[r2SCAN] Zn2O(TeO3) (space group P213), temperature: 300: lattice thermal conductivity along c at 300 K by the Boltzmann equation in r2SCAN = 1.44 W/(m K)
[r2SCAN] LaSmO2Te (space group I4mm, No. 107), temperature: 300: lattice thermal conductivity along c at 300 K by the Boltzmann equation in r2SCAN = 3.26 W/(m K), rise in the lattice thermal conductivity in r2SCAN at 300 K with one isotope of each element = 2.3 %
[r2SCAN+rVV10] Sc2Ni2SnTe (space group P-4m2, No. 115), temperature: 300: lattice thermal conductivity along c at 300 K by the Boltzmann equation in r2SCAN = 11.65 W/(m K)
[r2SCAN] wakefieldite (yttrium orthovanadate), temperature: 300: lattice thermal conductivity along c at 300 K by the Boltzmann equation in r2SCAN = 11.55 W/(m K), ratio of the lattice thermal conductivity to the linear expansion at 300 K in r2SCAN = 2.62 MW/m; vs experiment: thermal conductivity 9.5 W/(m K) (single crystal, along c, undoped, approximate literature average)
[r2SCAN] Hf2(CN2)N2 (space group P-3m1), temperature: 300: lattice thermal conductivity along c at 300 K by the Boltzmann equation in r2SCAN = 3.01 W/(m K)
[r2SCAN] behierite (tantalum borate), temperature: 300: lattice thermal conductivity along c at 300 K by the Boltzmann equation in r2SCAN = 51.80 W/(m K)
[r2SCAN] cubic Y2O3 (space group Ia-3), temperature: 300: lattice thermal conductivity along c at 300 K by the Boltzmann equation in r2SCAN = 13.30 W/(m K); vs experiment: thermal conductivity 14 W/(m K) (293 K)
[r2SCAN] Y2ScH3O3 (space group Imm2, No. 44), temperature: 300: lattice thermal conductivity along c at 300 K by the Boltzmann equation in r2SCAN = 12.83 W/(m K)